Simulation summary

formula, symmetry, theory, strongest infrared line [cm-1], strongest infrared line's intensity [km/mol], total infrared intensity [km/mol], highest polar longitudinal frequency [cm-1]
CdGaSbSe, "R3m, No. 160", r²SCAN+rVV10 and r²SCAN, 226, 193, 635, 247
NaZnP, "P4/nmm, No. 129", r2SCAN, 206, 885, 1105, 321
Fe₂PdO₅, "C2/c, No. 15", r²SCAN+U and HSE06, 535, 1015, 7536, 750
LaAu₂(SO₄)₄, "C2/m, No. 12", r²SCAN and HSE06, 1120, 4347, 18310, 1277